Si-rich hydrogenated amorphous silicon nitride (a-SiN:H, 13 at.% H, Si$_{52}$N$_{56}$H$_{16}$ supercell), reaction Si-N + H2 → Si-H + H-N of one molecule with one Si-N bond, at one 1.79 Å bond picked for a low product, with the attacked Si bonded to 3 N and 1 Si, and the leaving N to 3 Si at angles of 111° and 128° to the bond by r2SCAN+rVV10 (remark: the glass is a bond-switching model) => ZPVE contribution to the reactant-complex energy (w.r.t. the infinitely separated molecule and glass) 0.12 eV, ΔE$_{ZPE}$ at the TS (vs. free gas + empty glass) 0.10 eV, zero-point contribution to the energy of reaction (referenced to the isolated molecule and pristine glass) 0.30 eV
clean Co(0001) surface, reaction Ru(EtCp)2 → C14H17Ru* + H* (by C-H scission; Ru(EtCp)2 = bis(ethylcyclopentadienyl)ruthenium) at a full inhibitor layer of ethanol (bound by EtOH → C2H5O* + ½ H2; 5.4 per nm²), less one molecule per cell,, A = 1.47 nm² per cell by optB88-vdW//r2SCAN+rVV10 (remark: not checked against measurements; the reference layer relaxed to a lower form) => energy of the adsorbed products relative to the separated reactants 0.09 eV
pristine Cu$_{2}$O(111), ordered monolayer of the phosphonic acid C2H7O3P (R-PO(OH)2 → RPO3H* + H*, R = ethyl, H* on a surface anion), 4.84 molecules/nm², 3 per cell by BEEF-vdW on rev-vdW-DF2 geometries (remark: not checked against measurements; a non-stoichiometric surface may be more stable; not every molecule is bonded to the surface; protons moved, so the layer isn't quite the equation's product; includes a rearrangement of the surface) => grafting energy per molecule from the vapour onto the ungrafted surface (favourable when negative) -1.59 eV
clean Ir(111) surface, C atom (in CH3; bonded to 3 H, and to Ir of the surface) of reacted AlHMe2 (split into CH3Al (on Ir), H (on Ir) and CH3 (on Ir)), surface concentration Γ = 0.98 nm⁻² by r2SCAN on r2SCAN+rVV10 geometries (remark: other products may be lower) => ground-state Bader charge of C -0.15 e, net Bader charge of the core-ionized carbon atom, core-hole charge included -1.10 e, extra electrons in the adsorbate's Bader volumes with the core hole relative to the ground state (overestimate of charge transfer) 0.69
reaction Al(Me-amd)(C2H5)2* → Al(Me-amd)(C2H5)* + C2H5* on Al-terminated RuAl(100), Me-amd: N,N'-dimethylacetamidinate by harmonic transition-state theory on rev-vdW-DF2 (remark: this method missed its lab check on barriers) => log10(k$_{1}$/s⁻¹), forward step, T = 200 °C 5.3, log10(k$_{1}$/s⁻¹), forward step, T = 300 °C 6.5, log10(k$_{1}$/s⁻¹), forward step, T = 400 °C 7.4, log10 k$_{b}$ (s⁻¹ per site, unit coverages) at 300 °C 5.8, log10 of the reaction probability per incident gas molecule at 300 °C -0.1
a single Ni adatom on Cu(111), unreacted with the surface by r2SCAN+rVV10 (remark: this method missed its lab check) => adatom adsorption energy vs. free atom, sign chosen so that positive means bound 3.14 eV
a-Si$_{4}$O$_{5}$N$_{2}$, one HF molecule by rev-vdW-DF2 on r2SCAN+rVV10 geometries (remark: not checked against measurements; a learned potential made the glass; for the intact gas, which may also react with the glass) => incorporation energy at the lowest-energy site (relative to the isolated gas species, negative if bound, median of 5 supercells) -0.50 eV
GaAs (F-43m) with S on 3.12% of the As sites (6.9×10²⁰ cm⁻³), periodic array of neutral dopants, at the undoped r2SCAN lattice, no spin-orbit coupling by HSE06 on r2SCAN geometries (remark: not checked against measurements) => n/N$_{D}$ 1, calculated E$_{g}$ (undoped host) 1.304 eV
Ti-doped tetragonal HfO$_{2}$ (P42/nmc) with 12.5% of the cation sites substituted, epitaxially strained to the (001) plane of the polar phase at +2% biaxial strain, in its own lowest-energy orientation, single Hf$_{28}$Ti$_{4}$O$_{64}$ SQS by r2SCAN+rVV10 (remark: not checked against measurements; the tetragonal cell is distorted, and is tetragonal only on average) => average high-frequency dielectric constant ε$_{∞}$ 4.84
gaseous CBr2 by ωB97M-V//PBE0-D3(BJ) => ground-state spin multiplicity 1
ZnO (wurtzite), La content 8.33% of cation sites, compensating cation vacancies 4.17% of cation sites, relaxed lattice parameters and positions (zero stress), one Zn$_{42}$La$_{4}$O$_{48}$ SQS, no configurational averaging by r2SCAN+rVV10 => average volume per cation 24.09 Å3, c-to-a ratio 1.631, mean wurtzite internal parameter u 0.3716
monolayer of MoS2, one impact of a neutral 15 eV Ar atom, incident along the normal, aimed at a point 0.1 Å from the highest Mo atom, on a line that passes 1.77 Å from S at the top and 1.80 Å from S at the top, slab at 0 K by r2SCAN molecular dynamics (remark: not checked against measurements; one trajectory, not a mean) => E$_{kin}$(reflected Ar) 4.10 eV, E$_{f}$/E$_{i}$ of the scattered Ar 27.3 %, polar emission angle of reflected argon, measured from the target normal 1 °, angle through which the reflected Ar projectile is deflected from its original direction 179 °
zinc-blende SiGe [F-43m], interstitial Ge, an ordered alloy, net spin 0 μB at charge +2 and 1 μB at charge +1 by DD-r2SCAN (remark: one charge is never the lowest (negative U); such values missed their lab check) => classical (Franck-Condon) emission energy for radiative electron capture at charge +2 0.28 eV, vertical photoionization energy for electron emission from charge state +1 0.47 eV, vertical emission energy for recombination of a valence band hole with the defect in charge state +1 0.63 eV, vertical photoionization energy for hole emission from charge state +2 0.82 eV
w-Al$_{0.75}$Sc$_{0.25}$N:Ga with Ga at 33.3% of cation sites, 0 GPa, Al$_{20}$Ga$_{16}$Sc$_{12}$N$_{48}$ quasirandom supercell, single configuration, one polar domain by r2SCAN+rVV10 (remark: not checked against measurements) => piezoelectric modulus e$_{33}$ 1.84 C/m2, piezoelectric modulus e$_{31}$ -0.63 C/m2, piezoelectric modulus e$_{15}$ -0.28 C/m2, piezoelectric stress constant e$_{31}$,f of a clamped thin film -1.50 C/m2
rhombohedral BTO [R3m, No. 160], Sr-on-Ti substitution (Sr$_{Ti}$), growth conditions chosen to minimise the dopant's formation energy, chemical potentials of -5.06 eV (Sr) and -8.9 eV (Ti) referenced to the elements by r2SCAN with HSE06 band edges (remark: not checked against measurements) => energy of formation for net charge -2 with the electron chemical potential at the VBM 5.16 eV, defect formation enthalpy with the Fermi energy at midgap 1.20 eV
cyclo[CCH(O)CH$_{2}$CH$_{2}$CCHCH$_{2}$CH]_ad + O_ad → cyclo[CCH(O)CH$_{2}$CH$_{2}$CCHCHCH]_ad + OH_ad on the (211) surface of Rh by RPBE//rev-vdW-DF2 => activation energy relative to the separately adsorbed reactants 1.51 eV